First-principles data

barium thiosilicate (Ba2SiS4) [Pnma, No. 62], (001)-oriented surface, terminated by Ba over 2 S, BaS2, Si, Si and BaS, from the bulk band edges; r2SCAN+rVV10; conduction band minimum below the vacuum level 1.26 eV
3R-LaCuO2, O vacancy; r2SCAN with HSE06 band edges (remark: further charges may be stable); number of unpaired electrons per defect of charge +2 0.00; number of unpaired electrons per defect of charge +1 1; number of unpaired electrons per defect of charge 0 0.00
ilmenite-type zinc metagermanate, N substitutional on O; r2SCAN with HSE06 band edges; emission FWHM at room temperature for hole capture in charge state -1 0.60 eV
CaLu2O4 [Pnma], Pm on Ca's site, in the growth that favours it most; r2SCAN with HSE06 band edges; defect formation energy E^f for a mid-gap Fermi level -1.68 eV
W2C [P-31m], (11-21) surface, ending in C over 3 W and, on the other side, ending in 3 W over 2 C; DFT-r2SCAN; mean specific surface energy 2.52 J m-2; mean tensile surface stress averaged over in-plane directions 2.5 N/m
BaPt2Sn2(100) slab [P21/m, No. 11], terminated by Sn over Pt; DFT-r2SCAN; mean in-plane tensile surface stress 1.5 N/m
Mg3ZnO4(201) slab [Cmmm, No. 65], terminated by Mg3ZnO4 over Mg3ZnO4; DFT-r2SCAN; surface energy 1.02 J m-2
NaBa4Sb3O12 [Im-3m, No. 229], N substitutional on O, 12d: 0.25, 0, 0.5; DFT-HSE06; ε(+/0) − E_v 1.19 eV; E_c − ε(+/0) 2.39 eV; ε(0/−) − E_v 1.92 eV; E_c − ε(0/−) 1.66 eV
Sm2Co7B3 [P6/mmm], (0001) surface, ending in 3 Co over Sm and, on the other side, ending in SmCo2 over 3 Co; DFT-r2SCAN; mean specific surface energy 2.00 J m-2; mean tensile surface stress averaged over in-plane directions 0.0 N/m
gallium sesquisulfide (Ga2S3) [Imm2, No. 44], antisite Ga on the S sublattice, defect at 4d (0, 0.33, 0.24), synthesis conditions under which it forms most readily; r2SCAN with HSE06 band edges (remark: further charges may be stable); formation energy at the VBM for charge state +1 1.86 eV; formation energy at the VBM for charge state 0 3.26 eV; formation energy at the VBM for charge state -1 3.93 eV; formation energy at the VBM for charge state -2 6.45 eV; formation energy at the VBM for charge state -3 9.32 eV
spinel zinc gallate [Fd-3m, No. 227], interstitial Zn; DFT-HSE06 (remark: further charges may be stable); ε(2+/+) − E_v 4.27 eV; E_c − ε(2+/+) 0.13 eV; ε(+/0) − E_v 4.37 eV; E_c − ε(+/0) 0.03 eV
CdSbS2Br [C2/m], (001) surface, ending in Br over Cd, from the bulk band edges; DFT-r2SCAN; conduction band minimum below the vacuum level 5.10 eV
Mn0.5Ga0.5Pd2 [Pnma, No. 62], disordered solid solution; DFT-r2SCAN; average sphere-integrated spin moment magnitude per Mn atom 4.12 Bohr magnetons
HgCdS2 [Pmn21, No. 31], F substitutional on S, Wyckoff site 2a, (x, y, z) = (0, 0.42, 0.12), atomic chemical potentials minimizing the defect formation energy; r2SCAN+rVV10 with HSE06 band edges; defect formation energy E^f for a mid-gap Fermi level 0.60 eV
fluorite calcium fluoride, F-Y pair (F_i–Y_Ca); DFT-r2SCAN; E_b ((Y_Ca-F_i)^{+} from Y_Ca^{+} + F_i^{0}, energy cost of separating the pair) 0.02 eV; E_b ((Y_Ca-F_i)^{0} from Y_Ca^{+} + F_i^{-}, energy cost of separating the pair) 0.63 eV
SrMoN3 [P1], O on N's site, site 1a at 0.06 0.11 0.42; r2SCAN with HSE06 band edges (remark: further charges may be stable); number of unpaired electrons per defect of charge +1 0.00; number of unpaired electrons per defect of charge 0 1
Ca0.875Sr0.125SiO3 [P-1], random alloy; DFT-r2SCAN; atomic volume 12.7 Å^3/atom
AgAlSiSe4 [I-4, No. 82], N substitutional on Se, under the most favorable growth conditions for the defect; r2SCAN+rVV10 with HSE06 band edges (remark: further charges may be stable); defect formation energy E^f for a mid-gap Fermi level 1.74 eV
trirutile zinc tantalate, interstitial Ta; DD-RSH-CAM; ε(5+/+) − E_v 4.25 eV; E_c − ε(5+/+) 1.21 eV; ε(+/0) − E_v 4.50 eV; E_c − ε(+/0) 0.96 eV
Mg0.25Mn0.75Se [P63mc, No. 186], disordered solid solution; r2SCAN+rVV10; atomic volume 25.1 Å^3/atom
vanadia (V2O5) [Pnma, No. 62], (100)-oriented surface, terminated by O over VO2; r2SCAN+rVV10; computed surface gap 2.90 eV
hafnium disulphide (HfS2) [Fd-3m, No. 227], (100)-oriented surface, terminated by HfS2 over HfS2; DFT-r2SCAN; height of occupied surface states above the valence-band maximum (VBM) 0.15 eV; mean in-plane tensile surface stress 0.2 N/m
MgGeTe2 [R-3m, No. 166], antisite Ge on the Te sublattice, under the most favorable growth conditions for the defect; r2SCAN+rVV10 with HSE06 band edges (remark: further charges may be stable); defect formation energy E^f for a mid-gap Fermi level 1.48 eV
CaIrO3 [P6322], (11-20) surface, ending in O over 2 O; DFT-r2SCAN; mean in-plane tensile surface stress -0.8 N/m
GeTe0.622Se0.378 [R3m], random alloy; DFT-HSE06; computed band gap with SOC 0.70 eV; computed E_g^dir 0.89 eV; computed band gap bowing parameter -0.15 eV
wurtzite AlN [P63mc], Hf on Al's site next to Zr on Al's site; DFT-r2SCAN; ε(2+/+) − E_v 2.96 eV; ε(+/0) − E_v 3.60 eV; ε(0/−) − E_v 4.38 eV
MgGeTeO6 [P-31c, No. 163], O vacancy; DFT-HSE06 (remark: further charges may be stable); ε(2+/+) − E_v 1.89 eV; E_c − ε(2+/+) 2.84 eV; ε(+/0) − E_v 2.17 eV; E_c − ε(+/0) 2.56 eV
CaMgGe2O6 [C2/c, No. 15], Eu substitutional on Ca; r2SCAN with HSE06 band edges; number of unpaired electrons per defect of charge +1 6; number of unpaired electrons per defect of charge 0 7
Cu3NiO(PO4)2 [P21/c, No. 14], neutral P vacancy, Wyckoff position 4e at (0.03, 0.16, 0.86), P-rich limit; r2SCAN+U; formation energy without structural relaxation 15.30 eV; net magnetic moment change Δμ 1 Bohr magnetons
Cu2MgSnTe4 [I-42m, No. 121], Sn vacancy; r2SCAN+rVV10 with HSE06 band edges; ε(2+/+) − E_v 0.32 eV; E_c − ε(2+/+) 0.61 eV; ε(2−/3−) − E_v 0.78 eV; E_c − ε(2−/3−) 0.15 eV
boron nitride (BN) [F-43m, No. 216], Be substitutional on B; DFT-HSE06; defect magnetic moment μ in the q = -1 state 0 Bohr magnetons
CuFeSe2 [P-42m], (110) surface, ending in half a plane of FeSe over CuSe, from the bulk band edges; DFT-r2SCAN; conduction band minimum below the vacuum level 5.02 eV